Comparing methods with experiment: density

### fcc Kr
| source | value | notes |
|---|---|---|
| r2SCAN+rVV10 | 3.21 g/cm³ | calculated |
| r2SCAN+D3(BJ) | 3.004 g/cm³ | calculated |
| expt. | 3.07 g/cm³ | solid, solidified gas |
| expt. | 3 g/cm³ | fcc, 85 K, X-ray |
| expt. | 2.82 g/cm³ | solid, solid state |
| expt. | 2.801 g/cm³ | solid, 115.76 K, solid at melting point |

### NiS (R3m)
| source | value | notes |
|---|---|---|
| r2SCAN | 5.02 g/cm³ | calculated |
| expt. | 5.5 g/cm³ | millerite, given as specific gravity |
| expt. | 5.3 g/cm³ | millerite |
| expt. | 5.34 g/cm³ | γ (millerite), 303 K, pycnometry in xylene |
| expt. | 5.41 g/cm³ | millerite |

### Sm (R-3m)
| source | value | notes |
|---|---|---|
| PBE | 6.497 g/cm³ | calculated |
| expt. | 7.537 g/cm³ | rhombohedral |
| expt. | 7.536 g/cm³ | rhombohedral |
| expt. | 7.54 g/cm³ | α, 293 K |

### tetragonal Ru2Si3
| source | value | notes |
|---|---|---|
| r2SCAN+rVV10 | 6.96 g/cm³ | calculated |
| HSE06 | 7.03 g/cm³ | calculated |
| PBEsol | 6.981 g/cm³ | calculated |
| r2SCAN | 6.92 g/cm³ | calculated |
| expt. | 6.96 g/cm³ | tetragonal, 300 K |

### Zn(NH3)2(NH2)Br (P21/c)
| source | value | notes |
|---|---|---|
| r2SCAN+rVV10 | 2.4 g/cm³ | calculated |
| expt. | 2.28 g/cm³ | single crystal, 100 K, X-ray density, single-crystal X-ray diffraction |

### Sr2CdGe2OS6 (P-421m)
| source | value | notes |
|---|---|---|
| HSE06 | 3.632 g/cm³ | calculated |
| expt. | 3.76 g/cm³ | tetragonal, X-ray density |
| expt. | 3.715 g/cm³ | tetragonal, X-ray density |
| expt. | 3.734 g/cm³ | tetragonal, X-ray density |

### Cd(OH)2 (P-3m1)
| source | value | notes |
|---|---|---|
| r2SCAN+D3(BJ) | 4.987 g/cm³ | calculated |
| r2SCAN | 4.87 g/cm³ | calculated |
| r2SCAN+rVV10 | 5.01 g/cm³ | calculated |
| rev-vdW-DF2 | 4.845 g/cm³ | calculated |
| PBE+D3(BJ) | 4.853 g/cm³ | calculated |
| r2SCAN+D4 | 4.97 g/cm³ | calculated |
| r2SCAN+D3 | 4.99 g/cm³ | calculated |
| expt. | 4.79 g/cm³ | hexagonal |

### PbB4O7 (Pmn21)
| source | value | notes |
|---|---|---|
| r2SCAN+rVV10 | 5.91 g/cm³ | calculated |
| HSE06 | 5.86 g/cm³ | calculated |
| r2SCAN | 5.85 g/cm³ | calculated |
| r2SCANh | 5.89 g/cm³ | calculated |
| expt. | 5.85 g/cm³ | - |